Computed values

AgAuF5 (No. 5) | r²SCAN+rVV10 | net magnetic moment μ: 0.0 μ_B/atom
HfNi4As4 (No. 12) | r²SCAN+rVV10 | E_form: -0.5 eV atom⁻¹
Zn2N (No. 164) | r2SCAN meta-GGA | mass per unit volume: 6.37 g/cm³ | decomposition energy (negative if stable): 53 meV atom⁻¹ | atomization energy per atom: 2.55 eV atom⁻¹ | density of states at the Fermi level: 0.06 per eV per atom
MnAu2Sn3 (No. 194) | r2SCAN meta-GGA | mass per unit volume: 10.03 g/cm³ | decomposition energy (negative if stable): 52 meV atom⁻¹ | atomization energy per atom: 3.43 eV atom⁻¹ | density of states at the Fermi level: 0.37 per eV per atom
NaCa6Ni3O12 (No. 5) | r²SCAN+U | net magnetic moment μ: 0.0 μ_B/atom
InZr2TiN5 (No. 36) | r2SCAN meta-GGA | mass per unit volume: 6.53 g/cm³ | decomposition energy (negative if stable): 123 meV atom⁻¹ | atomization energy per atom: 5.99 eV atom⁻¹
Mn4AlSi3 (No. 63) | r2SCAN meta-GGA | E_form: -0.3 eV atom⁻¹
SrCO3 (No. 190) | r2SCAN meta-GGA | rigidity modulus: 14 GPa | Young's modulus: 38 GPa; vs measured: SrCO3 (strontianite (aragonite type), Pnma): shear modulus = 32 GPa (single crystal, 298 K, aggregate from single-crystal stiffnesses, Brillouin spectroscopy)
ReFe4 (No. 69) | r2SCAN meta-GGA | rigidity modulus: 84 GPa | Young's modulus: 222 GPa
MnCrF7 (No. 20) | r²SCAN+U+rVV10 | mass per unit volume: 4.03 g/cm³ | decomposition energy (negative if stable): 13 meV atom⁻¹
Mg8Fe2O11 (P-3m1) | r2SCAN meta-GGA | magnetization allowing for noncollinear spins: 0.00 T | net magnetisation per magnetic atom with non-collinear spins allowed: 0.00 μ_B
MgFe4O5 (C2221) | r²SCAN+U | maximum local magnetic moment: 3.31 μ_B | magnetic polarization J: 0.00 T | energy change from FM to the most stable non-FM ordering: -68 meV per magnetic atom
Fe2ScSbS5 (No. 11) | r²SCAN+rVV10 | E_form: -0.9 eV atom⁻¹
rock-salt LiBr (Fm-3m) | r2SCAN meta-GGA | E_form: -1.7 eV atom⁻¹; vs measured: formation enthalpy = -1.82 eV/atom (NaCl type, 298 K)
LiFe2Pd3Al6 (No. 164) | r2SCAN meta-GGA | E_form: -0.6 eV atom⁻¹
SrSn8 (No. 164) | r²SCAN+rVV10 | V/N: 34 Å³/atom
Mn3Fe (No. 71) | r2SCAN meta-GGA | rigidity modulus: 77 GPa | Young's modulus: 180 GPa
MgRu2Te5 (No. 14) | r²SCAN+rVV10 | calculated smallest direct gap: 0.94 eV
RuO3 (No. 167), double counting: following, bands: pbesol, kelvin: 600 | PBEsol+DMFT at 600 K, paramagnetic | charge gap of the paramagnetic DMFT solution: 0.0 eV | DMFT quasiparticle mass enhancement m*/mb: 1.25 | Sommerfeld constant per formula unit calculated within DMFT: 9.5 mJ/(mol K²) | max. long-lived local moment mz (DMFT, PM phase): 0.34 μ_B | largest single-axis instantaneous local moment from dynamical mean-field theory: 1.71 μ_B
CuTiSe2 (No. 8) | r2SCAN meta-GGA | mass per unit volume: 5.75 g/cm³ | decomposition energy (negative if stable): 85 meV atom⁻¹ | atomization energy per atom: 4.30 eV atom⁻¹ | density of states at the Fermi level: 0.30 per eV per atom
Sr2CoPd6 (Fm-3m) | r2SCAN meta-GGA | bulk modulus: 96 GPa
NaMnAs (No. 129) | r²SCAN+rVV10 | net magnetic moment μ: 0.0 μ_B/atom
Cu4FeGa3Rh2O11 (No. 156) | r²SCAN+U | rigidity modulus: 52 GPa | Young's modulus: 143 GPa
SrMnO2(SO4) (No. 62) | r²SCAN+U | calculated energy gap: 2.1 eV